Calculated properties

According to r²SCAN molecular dynamics, one impact of a neutral 14.3 eV Xe atom on pristine platinum (111) surface (θ_i = 45° from the normal, impact parameters b_1 = 1.30 Å and b_2 = 0.93 Å (both top-layer Pt), T_s = 0 K, depth = 0 at the topmost host atom, negative above) (remark: one trajectory, not a mean) has a projectile depth at 89.9 fs of -1.67 Å, a projectile depth at 131.4 fs of -1.82 Å, a projectile depth at 171.6 fs of -2.53 Å, a projectile depth at 229.9 fs of -3.74 Å and a projectile depth at 268.9 fs of -4.54 Å.
According to PBE0-D3(BJ)//ωB97X-D3(BJ), the gas-phase dissociative ionization e⁻ + MoBr3 → MoBr2⁺ + Br + 2 e⁻ (remark: not checked against measurements) has an E_th (thermochemical, 0 K) of 11.75 eV.
At the transition-state theory on PBE0-D3(BJ) level, the gas-phase reaction WCl4 + NH3 → WCl3(NH2) + HCl (remark: not checked against measurements; the saddle lies below the separated products; the barrier from the reactants' complex may be much higher) shows a log10 of the rate per molecule in s⁻¹ at a co-reactant partial pressure of 100 Pa and 200 °C of -1.5, a log10 of the rate per molecule in s⁻¹ at a co-reactant partial pressure of 100 Pa and 300 °C of -0.6 and a log10 of the rate per molecule in s⁻¹ at a co-reactant partial pressure of 100 Pa and 400 °C of 0.1.
At the rev-vdW-DF2 on r²SCAN+rVV10 geometries level, single Nb atom on freestanding 1T-PtS2 monolayer with one S vacancy in the top S layer (remark: not checked against measurements; a trap on the path costs more to leave; from below, a trap on the path costs more to leave; assumes that the spin changes freely) shows a through-sheet diffusion barrier from above, starting at the landing site of 0.86 eV and a ΔE‡ for upward passage through the sheet, relative to the landing site on the lower face of 0.00 eV.
At the LAK on r²SCAN geometries level, an O vacancy (charge +1; the missing O was bonded to 2 In and 2 Zn; nearest metals In at 2.3 Å, In at 2.3 Å, Zn at 2.7 Å, Zn at 3.1 Å and In at 3.7 Å) in amorphous multicomponent oxide with In, Ga and Zn cations in a mole ratio of 2:1:2 (remark: not checked against measurements; a learned potential made the glass; it may ionize in a larger cell; this form is never the stable one in HSE06) shows a standard deviation of the full EPR spectrum due to In, Ga and H hyperfine splittings of 409.9 mT, an overall ESR hyperfine broadening from In, Ga and H nuclei (standard deviation σ, single dominant nucleus excluded) of 44.5 mT and a fractional spin participation ratio in a supercell of approximately 160 atoms of 0.058.
According to r²SCAN-D4/SMD//B3LYP-D4, the aqueous oxidation of the Si-Si bond of Si(SiH3)(SnH3)(OH)-SiH3 (a cluster model of SiGeSn) by HO2⁻ (3 further explicit waters, etchant at 1 mol/L, multistep oxidation) (remark: this method missed its lab check; the change with temperature is unreliable; a lower path may exist) has a log₁₀(k_TST/s⁻¹) per bond (80 °C, [etchant] = 1 M) of 6.2.
According to DFT-r2SCAN, heavily tellurium-doped germanium (Fd-3m, 3.12% of sites substituted, 1.4×10²¹ cm⁻³) (non-SOC calculation, ordered array of neutral impurities, host at its undoped r2SCAN lattice constants, conduction band edge defined at L) (remark: not checked against measurements; the sampled k-points may miss some valleys) has a Fermi level position above the CBM (pristine host, same electron density, compensating jellium) of 0.664 eV.
According to r²SCAN+rVV10, the polar orthorhombic Pca2_1 phase of HfO2 with 12.5% of its cations replaced by Y plane by plane in adjacent planes normal to its a axis and 3.12% of its O sites vacant for charge compensation (mechanically free Hf28Y4O62 cell, single-domain switching by way of Pbcm, oxygen traversing the cation layers) has a mean distance moved by the anions relative to the cations of 0.738 Å and an anion effective charge Z_eff averaged over its displacement of -2.01 e.
At the a collision-limit estimate on ωB97M(2)//PBE0-D3(BJ) level, the gas-phase reaction [LaI3]2 → 2 LaI3 (remark: not checked against measurements) shows an upper bound on log10(k∞/s⁻¹) at 200 °C of -3.7, an upper bound on log10(k∞/s⁻¹) at 300 °C of 0.4 and an upper bound on log10(k∞/s⁻¹) at 400 °C of 3.3.
At the harmonic transition-state theory on optB88-vdW//rev-vdW-DF2 level, the reaction cyclo[C(CH2CH3)(SiI)CHCHCHCH]* → (EtCp)* + SiI* on Si-terminated NiSi2(111) (remark: the same calculation in rev-vdW-DF2 missed its lab check on barriers) shows a log10 k_fwd (s⁻¹) at 200 °C of 6.9, a log10 k_fwd (s⁻¹) at 300 °C of 8.1, a log10 k_fwd (s⁻¹) at 400 °C of 9.0 and a log10(k_rev/s⁻¹) at 300 °C, per site at unit coverages of 7.2.
According to LAK on r²SCAN geometries, an O atom (bonded to 3 In and 1 Zn; 3.17 Å from the defect) at an O vacancy holding two H (charge +2; as one H on metal and a hydroxyl; the missing O was bonded to 3 In and 1 Zn; nearest metals In at 2.0 Å, In at 2.5 Å, In at 2.6 Å, Zn at 2.6 Å and In at 3.6 Å) in amorphous multicomponent oxide with In, Ga and Zn cations in a mole ratio of 5:1:3 (remark: such values missed their lab check; a learned potential made the glass) has an oxygen-17 quadrupolar coupling C_Q of 2.00 MHz.
According to DD-RSH-CAM, Fe at an interstitial site (Fe_i) in wurtzite gallium nitride (remark: a lower state may be missing; this method missed its lab check on levels) has a zero-phonon line for hole capture in charge state +1 of 2.70 eV, an E_rel (h⁺ capture at q = +1) of 0.59 eV, a mean phonon energy E_ph for capture of a hole by the +1 charge state of 78 meV, a lower bound on the Huang–Rhys factor S for hole capture in charge state +1 of 7.5, a classical activation energy for non-radiative capture of a hole by the defect with charge +1 of 1.89 eV and an emission peak energy for radiative hole capture in charge state +1 of 2.11 eV.
At the r²SCAN ΔSCF on r²SCAN+rVV10 geometries level, an O atom (in C5H7O2; bonded to C, and to Zn of the surface; one of 2 alike) of reacted acetylacetone (enol) (split into C5H7O2 (on Zn) and H (on O)) on (0001)-oriented wurtzite-phase ZnO, surface-hydroxylated to 5.6 bridging OH groups/nm² (surface concentration Γ = 0.92 nm⁻²) (remark: not checked against measurements; the slab has an unscreened polarization field; other products may be lower) shows a ΔE_B(O 1s) vs. C-bound O in Hacac(g) of -2.25 eV, an initial-state part of the O 1s shift (relative to O bonded to C in gaseous Hacac) of -0.84 eV and a final-state (screening) part of the O 1s shift (relative to O bonded to C in gaseous Hacac) of -1.41 eV.
At the PBE0-D3(BJ)//ωB97X-D3(BJ) level, the gas-phase dissociative ionization e⁻ + RuH(PF3) → RuH + PF3⁺ + 2 e⁻ (remark: not checked against measurements) shows an E_th (thermochemical, 0 K) of 13.22 eV.
At the DFT-PBEsol level, tetragonal (P42/nmc) Hf0.5Zr0.5O2 with Al on 6.25% of the cation sites and compensating vacancies on 1.56% of the O sites (clamped to the polar phase's (001) plane at 0% biaxial strain, in its own lowest orientation, one quasi-random Hf15Zr15Al2O63 cell) (remark: not checked against measurements; the tetragonal cell is distorted, and is tetragonal only on average) shows a calculated bandgap (counting any defect levels) of 4.02 eV.
According to scalar-relativistic CCSD(T), a neutral He atom interacting with a neutral Ca atom in vacuum (lowest-lying state found, measured from the free-atom dissociation limit) (remark: not checked against measurements) has an interaction energy at a separation of 0.05 Å of 8188.9 eV, an interaction energy at a separation of 0.07 Å of 5230.0 eV, an interaction energy at a separation of 0.1 Å of 3121.6 eV, an interaction energy at a separation of 0.125 Å of 2210.6 eV, an interaction energy at a separation of 0.15 Å of 1649.8 eV and an interaction energy at a separation of 0.2 Å of 1020.1 eV.